Computed values

compound	symmetry	case	theory	change of volume by one atom of O on N's site [Å³]
Al5Mo7N14	Cm	dilute O solute	DFT-r2SCAN	1.0